Crystal & Symmetry & Method & Result \\
\hline
Ba2IrPdGe & P4/nmm & r2SCAN & elastic stiffness constant C$_{11}$ 98.0 GPa; elastic stiffness constant C$_{12}$ 40.3 GPa; elastic stiffness constant C$_{13}$ 24.3 GPa; elastic stiffness constant C$_{33}$ 50.4 GPa; elastic stiffness constant C$_{44}$ 7.5 GPa; elastic stiffness constant C$_{66}$ 45.4 GPa \\
MgV2O2F6 & P1 & r2SCAN+U & elastic stiffness constant C$_{45}$ 0.0 GPa; elastic stiffness constant C$_{46}$ -0.6 GPa; elastic stiffness constant C$_{56}$ 2.3 GPa \\
HfZrBi4 & I422 & r2SCAN+rVV10 & elastic stiffness constant C$_{11}$ 154 GPa; elastic stiffness constant C$_{12}$ 41.6 GPa; elastic stiffness constant C$_{13}$ 59.3 GPa; elastic stiffness constant C$_{33}$ 123 GPa; elastic stiffness constant C$_{44}$ 32.4 GPa; elastic stiffness constant C$_{66}$ 47.4 GPa \\
Ti$_4$NiAl$_{11}$ & P4mm, tetragonal & r2SCAN & elastic stiffness constant C$_{11}$ 222 GPa; elastic stiffness constant C$_{12}$ 72.9 GPa; elastic stiffness constant C$_{13}$ 67.0 GPa; elastic stiffness constant C$_{33}$ 213 GPa; elastic stiffness constant C$_{44}$ 94.4 GPa; elastic stiffness constant C$_{66}$ 114 GPa \\
CrFeB & Fmmm & r2SCAN & elastic stiffness constant C$_{11}$ 361 GPa; elastic stiffness constant C$_{12}$ 120 GPa; elastic stiffness constant C$_{13}$ 170 GPa; elastic stiffness constant C$_{22}$ 443 GPa; elastic stiffness constant C$_{23}$ 101 GPa; elastic stiffness constant C$_{33}$ 456 GPa \\
HfBe & Cmcm, orthorhombic & r2SCAN & elastic stiffness constant C$_{44}$ 105 GPa; elastic stiffness constant C$_{55}$ 103 GPa; elastic stiffness constant C$_{66}$ 76.2 GPa \\
AgGa5S8 & P-42m & r2SCAN & elastic stiffness constant C$_{11}$ 74.0 GPa; elastic stiffness constant C$_{12}$ 47.9 GPa; elastic stiffness constant C$_{13}$ 28.0 GPa; elastic stiffness constant C$_{33}$ 56.7 GPa; elastic stiffness constant C$_{44}$ 21.4 GPa; elastic stiffness constant C$_{66}$ 51.4 GPa \\
Mn$_5$(HPO$_4$)$_2$(PO$_4$)$_2$·4H$_2$O & C2/c, monoclinic & r2SCAN+U & elastic stiffness constant C$_{11}$ 119 GPa; elastic stiffness constant C$_{12}$ 57.9 GPa; elastic stiffness constant C$_{13}$ 52.6 GPa; elastic stiffness constant C$_{22}$ 130 GPa; elastic stiffness constant C$_{23}$ 67.7 GPa; elastic stiffness constant C$_{33}$ 139 GPa \\